Simulation summary

monoclinic K2HgSnI4 (C2/m, monoclinic) was studied in r²SCAN+rVV10, where its conduction-band density-of-states effective mass equals 1.7 m_0, its effective density of states for electrons at T = 300 K equals 5.6e+19 per cm³, its splitting between the lowest and second-lowest conduction bands equals 0.63 eV, its hole effective mass equals 0.92 m_0, its hole DOS effective mass equals 1.6 m_0 and its valence band effective density of states N_v at 300 K equals 4.9e+19 per cm³.
Within r²SCAN+rVV10, monoclinic KIBr (C2/m, monoclinic) is found to have a mean Bader basin volume V_Bader of K of 21.8 Å3, a mean Bader basin volume V_Bader of I of 49.7 Å3 and a mean Bader basin volume V_Bader of Br of 42.6 Å3.